Calculated properties

According to HSE06 hybrid DFT, As2Ga6PSb3 [#8] has a mean separation ⟨d⟩ between gallium and its 4 closest neighbors of 2.544 angstrom.
At the r2SCAN meta-GGA level, ordered Al1.5Ga0.5S3 [#8] shows a mean separation ⟨d⟩ between gallium and its 4 closest neighbors of 2.298 angstrom and a mean separation ⟨d⟩ between aluminum and its 4 closest neighbors of 2.270 angstrom.
According to r2SCAN meta-GGA, ordered Ga0.5Al0.5P0.5Sb0.5 [#8] has a mean separation ⟨d⟩ between gallium and its 4 closest neighbors of 2.525 angstrom.
At the HSE06+D3 level, ordered In0.25Ga0.75Te0.25Se0.5S0.25 [#6] shows a mean separation ⟨d⟩ between gallium and its 4 closest neighbors of 2.492 angstrom and a mean separation ⟨d⟩ between indium and its 4 closest neighbors of 2.634 angstrom.
According to r2SCAN meta-GGA, InGaS3 [Cc] has a mean separation ⟨d⟩ between gallium and its 4 closest neighbors of 2.299 angstrom and a mean separation ⟨d⟩ between indium and its 4 closest neighbors of 2.479 angstrom.
According to r2SCAN meta-GGA, As4B5Ga3In4P8 [#5] has a mean separation ⟨d⟩ between gallium and its 4 closest neighbors of 2.388 angstrom and a mean separation ⟨d⟩ between boron and its 4 closest neighbors of 2.095 angstrom.
At the DFT (PBEsol) level, ordered LiAl0.5Ga0.5Se0.5Te1.5 [#1] shows a mean separation ⟨d⟩ between gallium and its 4 closest neighbors of 2.576 angstrom.
At the r2SCAN meta-GGA level, AlAs4GaSr3 [#8] shows a mean separation ⟨d⟩ between gallium and its 4 closest neighbors of 2.554 angstrom and a mean separation ⟨d⟩ between aluminum and its 4 closest neighbors of 2.533 angstrom.
At the HSE06 hybrid DFT level, AlGaMgSe2Te2 [#5] shows a mean separation ⟨d⟩ between gallium and its 4 closest neighbors of 2.526 angstrom and a mean separation ⟨d⟩ between aluminum and its 4 closest neighbors of 2.514 angstrom.
According to HSE06 hybrid DFT, ordered SrIn0.5Ga1.5S4 [#16] has a mean separation ⟨d⟩ between gallium and its 4 closest neighbors of 2.295 angstrom.
At the HSE06 hybrid DFT level, ordered In0.25Al0.5Ga0.25P0.75As0.25 [#6] shows a mean separation ⟨d⟩ between gallium and its 4 closest neighbors of 2.422 angstrom and a mean separation ⟨d⟩ between aluminum and its 4 closest neighbors of 2.398 angstrom.
According to rev-vdW-DF2, ordered In0.25Ga0.75S [#8] has a mean separation ⟨d⟩ between gallium and its 4 closest neighbors of 2.404 angstrom and a mean separation ⟨d⟩ between indium and its 4 closest neighbors of 2.535 angstrom.
At the r2SCAN meta-GGA level, Al3GaIn2N7Sc [#8] shows a mean separation ⟨d⟩ between gallium and its 4 closest neighbors of 1.971 angstrom and a mean separation ⟨d⟩ between indium and its 4 closest neighbors of 2.146 angstrom.
At the HSE06 hybrid DFT level, ordered In0.625Ga0.125Al0.25As [#38] shows a mean separation ⟨d⟩ between gallium and its 4 closest neighbors of 2.509 angstrom.